Simulation summary

## MgTi4O8(001) (#216), film 12.6 angstroms in thickness
HISS results
WF: 2.96 eV

## Ni2B(001) (#62), film 9.3 angstroms in thickness
MS1 results
WF: 4.78 eV

## LaAg2Al2(100) (#129), film 13.2 angstroms in thickness
GAM results
WF: 3.63 eV

## ZrMnGe, (001) slab, ~14 Å thick, indexed on the ordered crystal's axes, outermost Zr replaced by Ta
HSEsol results
remark: doubtful
WF: 3.97 eV